{"compound": "CrSb2S4Br", "space_group": "C2/m", "system": "temperature: 300", "method": "Boltzmann equation in PET-OMat, on a structure that the potential relaxed and DFT didn't", "MLIP-BTE average phonon linewidth normalized by frequency at 300 K [%]": 3.11, "relative coherence contribution to the lattice thermal conductivity at 300 K (BTE, machine-learned potential) [%]": 9.47, "relative contribution of four-phonon processes to the scattering of heat-carrying modes at 300 K, from the Boltzmann transport equation with a machine-learned potential [%]": 18.0, "Λ at κ_cum/κL = 0.5 (MLP-based phonon BTE, 300 K) [nm]": 5.7}
{"compound": "Zr3TiN4", "space_group": "R-3m", "method": "r²SCAN", "minimum eigenvalue of the electron-phonon resistivity tensor ρe-ph at 300 K [micro-ohm cm]": 20.99}
{"compound": "CeGeO₄", "space_group": "I4₁/amd, tetragonal", "method": "r²SCAN", "shear modulus G [GPa]": 56, "Young's modulus E [GPa]": 151}
{"compound": "ordered FeGa₀.₂₅Al₀.₇₅", "space_group": "Pmmm, orthorhombic", "method": "r²SCAN", "bulk elastic modulus [GPa]": 141}
{"compound": "Pd₃YS₄", "space_group": "Pm3̄n, cubic", "method": "r2SCAN with the coupling to phonons", "γ (r2SCAN) [mJ/(mol K²)]": 17.75}
{"compound": "Cr2GaC", "space_group": "P63/mmc", "method": "r²SCAN", "ρ [g/cm³]": 6.50, "ΔE vs. competing phases [meV/atom]": -36, "cohesive energy per atom [eV per atom]": 4.46, "Fermi-level density of states [per eV per atom]": 0.37, "expt.": "density 6.81 g/cm³ (theoretical density from lattice parameters)"}
{"compound": "orthorhombic MgSiN₂", "space_group": "Pna2₁, orthorhombic", "method": "r²SCAN", "lattice thermal conductivity along the a axis at 300 K from the Boltzmann transport equation with r2SCAN [W m-1 K-1]": 53.65, "lattice thermal cond. κ_latt ∥ b (T = 300 K, r2SCAN, Boltzmann eq.) [W m-1 K-1]": 60.83, "lattice thermal conductivity κL in the c direction at 300 K from the phonon BTE with the r2SCAN functional [W m-1 K-1]": 60.41, "phonon mean free path at which the normalized cumulative κL reaches 0.5 (BTE with r2SCAN, T = 300 K) [nm]": 215.6, "Tr(κL)/3 of the isotopically pure material at 300 K (BTE, r2SCAN functional) [W m-1 K-1]": 61.00, "proportion of heat-carrying phonon scattering due to four-phonon interactions in an r2SCAN BTE calculation at 300 K [%]": 2.0, "expt.": "thermal conductivity 21.9 W/(m K) (ceramic), thermal conductivity 23 W/(m K) (ceramic, 300 K)"}
{"compound": "AlZn (101̄4) surface", "space_group": "R3̄m, rhombohedral", "method": "r2SCAN+D4", "work function [eV]": 4.1}